First-principles data

crystal	symmetry	system	functional	remark	result
CrBO3	R-3c	Cl substituting for O, 16.7% Cl	DFT-PBEsol	-	net spin magnetization integrated over the cell 7 Bohr magnetons; largest local spin magnetic moment μ_spin 3.254 Bohr magnetons
Cs3RbBr2I2	R-3m	neutral Br vacancy, 32-atom cell	DFT-PBEsol	-	net spin magnetization integrated over the cell 0.991 Bohr magnetons; largest local spin magnetic moment μ_spin 0.017 Bohr magnetons
ilmenite-type MgGeO3	R-3	neutral Ge vacancy, 40-atom cell	DFT-PBEsol	-	net spin magnetization integrated over the cell 4 Bohr magnetons; largest local spin magnetic moment μ_spin 0.487 Bohr magnetons
ordered Mg0.5Zn0.5O	Pmmm	gold-for-magnesium substitution (site 1 of 2), 1 in 12	DFT-PBEsol	-	net spin magnetization integrated over the cell 0.999 Bohr magnetons; largest local spin magnetic moment μ_spin 0.451 Bohr magnetons
ordered SnBr0.5I1.5	P3m1	neutral vacant tin site (next to 6 I), 24-atom cell	DFT (LDA)	doubtful	net spin magnetization integrated over the cell 0.479 Bohr magnetons; largest local spin magnetic moment μ_spin 0.050 Bohr magnetons
Mg2GeHfO6	R3	gallium-for-hafnium substitution, 1 in 4	optB86b-vdW	-	net spin magnetization integrated over the cell 0.999 Bohr magnetons; largest local spin magnetic moment μ_spin 0.086 Bohr magnetons
ordered Mg0.5Zn0.5Te	R3m	neutral vacant zinc site (site 1 of 2), 32-atom cell	r2SCAN+D3(BJ)	doubtful: the moment doesn't fit the electron count, so bands are partly filled on this k-mesh	net spin magnetization integrated over the cell 1.889 Bohr magnetons; largest local spin magnetic moment μ_spin 0.213 Bohr magnetons
MnSe	R-3m	Sb substituting for Mn, 1 in 14	DFT-PBEsol	-	net spin magnetization integrated over the cell 4.003 Bohr magnetons; largest local spin magnetic moment μ_spin 4.288 Bohr magnetons
Li6SbAs	R-3m	neutral As vacancy, 32-atom cell	DFT-PBE	doubtful	net spin magnetization integrated over the cell 0.911 Bohr magnetons
cuprite (Cu2O)	-	neutral fluorine at an interstitial site, 24-atom cell	DFT-PBEsol	doubtful: the moment doesn't fit the electron count, so bands are partly filled on this k-mesh	net spin magnetization integrated over the cell 0.703 Bohr magnetons; largest local spin magnetic moment μ_spin 0.081 Bohr magnetons
SbBN2	P-3m1	sulfur-for-nitrogen substitution (next to 3 B), 1 in 16	rev-vdW-DF2	doubtful: the moment doesn't fit the electron count, so bands are partly filled on this k-mesh	net spin magnetization integrated over the cell 0.875 Bohr magnetons; largest local spin magnetic moment μ_spin 0.143 Bohr magnetons
TiNbCo4	F-43m	Ta substituting for Nb, 1 in 4	DFT-PBE	doubtful	net spin magnetization integrated over the cell 6.258 Bohr magnetons
Y2Te2Se	-	arsenic-for-tellurium substitution in a sheet, 1 in 14	DFT-PBEsol	doubtful: the moment doesn't fit the electron count, so bands are partly filled on this k-mesh	net spin magnetization integrated over the cell 0.512 Bohr magnetons; largest local spin magnetic moment μ_spin 0.079 Bohr magnetons
tantalum oxide Ta2O5	Pbam	neutral tantalum self-interstitial, 28-atom cell	DFT-PBEsol	-	net spin magnetization integrated over the cell 0.999 Bohr magnetons
AlGa3N3P	Cm	zinc-for-gallium substitution (site 3 of 3), 5.56% Zn	DFT-HSE06	doubtful	net spin magnetization integrated over the cell 0.004 Bohr magnetons; largest local spin magnetic moment μ_spin 0.003 Bohr magnetons
strontium gallium tin hydride SrGaSnH	P3m1	phosphorus-for-tin substitution, 1 in 9	DFT-PBE	doubtful	net spin magnetization integrated over the cell 0.195 Bohr magnetons; largest local spin magnetic moment μ_spin 0.007 Bohr magnetons
ordered AlP0.5As0.5	P-4m2	germanium-for-phosphorus substitution, 12.5% Ge	DFT (LDA)	doubtful	net spin magnetization integrated over the cell 0.174 Bohr magnetons; largest local spin magnetic moment μ_spin 0.076 Bohr magnetons
BaSr3F8	Pm-3m	neutral H interstitial, 24-atom cell	DFT-r2SCAN	-	net spin magnetization integrated over the cell 1 Bohr magnetons; largest local spin magnetic moment μ_spin 0.375 Bohr magnetons
MgCoGeO4	Imma	Ga substituting for Ge, 1 in 4	DFT-PBEsol	doubtful	net spin magnetization integrated over the cell 0.000 Bohr magnetons; largest local spin magnetic moment μ_spin 2.428 Bohr magnetons
LaOH	P4/nmm	arsenic-for-oxygen substitution, 1 in 8	DFT-PBE	doubtful	net spin magnetization integrated over the cell 0.500 Bohr magnetons; largest local spin magnetic moment μ_spin 0.139 Bohr magnetons
LaBN2	P-1	neutral boron self-interstitial, 24-atom cell	DFT-r2SCAN	-	net spin magnetization integrated over the cell 1 Bohr magnetons; largest local spin magnetic moment μ_spin 0.083 Bohr magnetons
scandium gallium aluminum nitride ScGa2AlN4	P-42m	lead-for-gallium substitution, 1 in 8	SCAN	-	net spin magnetization integrated over the cell 0.926 Bohr magnetons; largest local spin magnetic moment μ_spin 0.145 Bohr magnetons
WMoSe3Te	P3m1	neutral W-on-Te antisite (next to 3 Mo), 36-atom cell	rev-vdW-DF2	doubtful: the moment doesn't fit the electron count, so bands are partly filled on this k-mesh	net spin magnetization integrated over the cell 1.241 Bohr magnetons; largest local spin magnetic moment μ_spin 0.509 Bohr magnetons
WO3	P4/nmm	neutral O vacancy (next to 1 W), 32-atom cell	r2SCAN+rVV10	doubtful	net spin magnetization integrated over the cell 0.441 Bohr magnetons; largest local spin magnetic moment μ_spin 0.133 Bohr magnetons
Al4In2NAs5	P3m1	neutral vacant arsenic site (site 2 of 5), 36-atom cell	PBE+rVV10L	doubtful	net spin magnetization integrated over the cell 0.125 Bohr magnetons; largest local spin magnetic moment μ_spin 0.008 Bohr magnetons
Ga3PAs2	P3m1	neutral As vacancy (site 2 of 2), 24-atom cell	SCAN	doubtful: the moment doesn't fit the electron count, so bands are partly filled on this k-mesh	net spin magnetization integrated over the cell 0.556 Bohr magnetons; largest local spin magnetic moment μ_spin 0.047 Bohr magnetons
indium aluminum oxide InAlO3	P63/mmc	phosphorus-for-oxygen substitution (4-fold site), 1 in 18	DFT-r2SCAN	-	net spin magnetization integrated over the cell 1.001 Bohr magnetons; largest local spin magnetic moment μ_spin 0.294 Bohr magnetons
Tl3ClBr2	P-6m2	neutral thallium self-interstitial, under -2.4% of biaxial strain in the (0001) plane (on the ordered crystal's own axes), 24-atom cell	DFT-PBE	doubtful	net spin magnetization integrated over the cell 0.333 Bohr magnetons; largest local spin magnetic moment μ_spin 0.027 Bohr magnetons
HfSiC2	R3m	Sb substituting for Si, under +2.25% of biaxial strain in the (0001) plane (on the ordered crystal's own axes), 1 in 7	DFT-PBE	doubtful	net spin magnetization integrated over the cell 0.997 Bohr magnetons
lithium tantalum niobium oxide Li2TaNbO6	R3	manganese-for-lithium substitution (site 1 of 2), 1 in 8	DFT-r2SCAN	doubtful: the moment doesn't fit the electron count, so bands are partly filled on this k-mesh	net spin magnetization integrated over the cell 4.742 Bohr magnetons; largest local spin magnetic moment μ_spin 4.454 Bohr magnetons
gold copper iodide AuCu2I3	P3m1	neutral vacant iodine site (site 3 of 6), 36-atom cell	PBE+D3(BJ)	doubtful	net spin magnetization integrated over the cell 0.009 Bohr magnetons; largest local spin magnetic moment μ_spin 0.001 Bohr magnetons
hafnium zirconium titanium oxide HfZrTi2O8	Pmm2	indium-for-titanium substitution (site 1 of 2), 1 in 4	vdW-DF-cx	doubtful	net spin magnetization integrated over the cell 0.158 Bohr magnetons; largest local spin magnetic moment μ_spin 0.037 Bohr magnetons